Calculated properties

## diamond cubic Si, substitutional N impurity (N_Si), most stable geometry for each charge state
hybrid DFT (HSE06) results
defect level E(+1/0) − Ev, hydrostatic strain with ΔV/V₀ = -1.5%: 0.546 eV
defect level E(+1/0) − Ev, hydrostatic strain with ΔV/V₀ = +1.5%: 0.409 eV
charge transition level ε(+1/0) relative to the VBM at -2% biaxial strain in the (001) plane, most favorable defect orientation: 0.481 eV
charge transition level ε(+1/0) relative to the VBM at +2% biaxial strain in the (001) plane, most favorable defect orientation: 0.182 eV
(+1/0) charge transition level above the VBM at -1% strain under uniaxial stress along [110], most favorable defect orientation: 0.371 eV
(+1/0) charge transition level above the VBM at +1% strain under uniaxial stress along [110], most favorable defect orientation: 0.347 eV